Calculated properties

- orthorhombic ordered W0.75Mo0.25Te2 (space group Pmm2), neutral tungsten vacancy (site 2 of 3), relative to the pure elements, supercell of 24 atoms: r2SCAN meta-GGA (remark: doubtful: it includes the strain energy of another functional's geometry) energy of formation 2.68 eV
- triclinic GaAl5P3Sb3 (space group P1), neutral gallium antisite on the phosphorus site (next to 2 Al and 2 Ga), relative to the pure elements, supercell of 24 atoms: GGA-PBEsol (remark: doubtful: it includes the strain energy of another functional's geometry) energy of formation 1.65 eV
- spinel CdGa2O4 (space group Fd-3m), neutral Ga vacancy, 28-atom cell, from the pure elements: GGA-PBEsol energy of formation 9.10 eV
- trigonal ZrTi2N3 (space group P-3m1), neutral hydrogen interstitial, relative to the pure elements, supercell of 24 atoms: GGA-PBE energy of formation 1.80 eV